Computed values

RPBE on r2SCAN geometries predicts that Ta substituting for Zr (Ta_Zr) in cubic ZrN (Fm-3m) (rich limits set by the pure elements or spontaneous vacancies, ignoring other compounds) (remark: not checked against measurements) has a solution energy (Zr-rich, Ta from bulk Ta) of 1.28 eV and a solution energy (N-rich, Ta from bulk Ta) of -0.69 eV.
RPBE on r2SCAN geometries predicts that interstitial Ge (Ge_i) in orthorhombic TiSi2 (Fddd) (remark: not checked against measurements; it pushes an atom of Si off its site) has a solution energy (against bulk Ge) of 2.65 eV.
r2SCAN on r2SCAN+rVV10 geometries predicts that one H2O molecule in Si28B24N54C8H10 model of amorphous SiBCN with 8 at.% hydrogen (at one cell's lowest site, centred 1.93 Å from the nearest atom of the undisturbed glass, closest contact H to N 1.58 Å) (remark: not checked against measurements; the glass is a bond-switching model; for the intact gas, which may also react with the glass) has a solution energy (from the free gas, negative if bound) of -1.01 eV.
r²SCAN predicts that interstitial Br (Br_i) in cubic W (Im-3m) (most stable site, Br next to 5 W, host W displaced off the lattice sites, Br taken from Br2 gas) (remark: not checked against measurements; the small cell strains the interstitial, raising its energy) has a solution energy (without zero-point energy) of 11.46 eV and a solution energy (with zero-point energy) of 11.51 eV.
RPBE on r2SCAN geometries predicts that Mo on Al's site in CuAl2 (I4/mcm) (remark: not checked against measurements) has a solution energy (against bulk Mo and bulk Al) of 0.85 eV.
DD-PBE0 on r2SCAN geometries gives interstitially incorporated Li in amorphous Zn2SiO4 (charge +1, Fermi level at mid-gap, mean over cells' lowest sites) (remark: not checked against measurements; a learned potential made the glass) a solution energy (against a free Li atom) of -4.72 eV.
r2SCAN+rVV10 predicts that one H2O molecule in SiO2 in non-crystalline form (at one cell's lowest site, centred 2.75 Å from the nearest atom of the undisturbed glass, closest contact H to O 1.89 Å) (remark: not checked against measurements; a learned potential made the glass) has a solution energy (from the free gas, negative if bound) of -0.51 eV and a zero-point correction to the solution energy of 0.09 eV.
PBEsol on r2SCAN geometries predicts that an extra Ru atom in amorphous La2Si2O7 (charge +4, Fermi level at mid-gap, mean over cells' lowest sites) (remark: not checked against measurements; a learned potential made the glass) has a solution energy (against bulk Ru) of 5.18 eV and a solution energy (against a free Ru atom) of -2.59 eV.
r²SCAN predicts that Pd substituting for Al (Pd_Al) in cubic AlRu (Pm-3m) (rich limits set by the pure elements or spontaneous vacancies, ignoring other compounds) (remark: not checked against measurements) has a solution energy (Ru-rich, Pd from bulk Pd) of 0.98 eV and a solution energy (Al-rich, Pd from bulk Pd) of 2.40 eV.
r2SCAN on r2SCAN+rVV10 geometries predicts that one NO molecule in amorphous Si40C44H60 (SiC:H, [H] = 42 at.%) (at one cell's lowest site, centred 2.39 Å from the nearest atom of the undisturbed glass, closest contact O to H 2.42 Å) (remark: not checked against measurements; the glass is a bond-switching model; the search can miss sites where the gas takes an electron or reacts) has a solution energy (from the free gas, negative if bound) of 0.02 eV.
RPBE on r2SCAN geometries gives Cu substituting for N (Cu_N) in tetragonal Nb4N3 (I4/mmm) (the lowest of the inequivalent sites, rich limits set by the pure elements or spontaneous vacancies, ignoring other compounds) (remark: not checked against measurements) a solution energy (Nb-rich, Cu from bulk Cu) of 3.24 eV and a solution energy (N-rich, Cu from bulk Cu) of 5.07 eV.
PBEsol on r2SCAN geometries gives interstitially incorporated Si in amorphous Ta75Si25 (relaxed from the largest voids, mean over sites) (remark: not checked against measurements; a learned potential made the glass) a solution energy (against bulk Si) of -0.15 eV.